Simulation summary

When a Ga atom (bonded to 4 O at 1.81 to 1.87 Å) in low-density non-crystalline InGaZnO4 (mass density 5.24 g/cm³) (defect-free, quenched sample 4) is calculated with r2SCAN with semicore states (remark: such values missed their lab check; a learned potential made the glass), the quadrupole coupling C_Q of ⁷¹Ga is -12.6 MHz.